Calculated properties

At the phonons alone in r²SCAN, at 300 K level, rhombohedral Ti₂Cu₂Be₁₅ (space group R-3m) (spin-orbit: if heavy) shows a phonon-limited electrical resistivity at 300 K of 15.06 μΩ cm and a r2SCAN electron mean free path at 300 K, including any spin-orbit correction of 10.8 nm.

According to phonons alone in PBEsol, with the spins held in order, at 300 K, MnCu7 (space group Fm-3m) has a phonon-limited electrical resistivity at 300 K of 8.49 μΩ cm and a mean free path of conduction electrons at 300 K limited by lattice vibrations alone of 15.5 nm.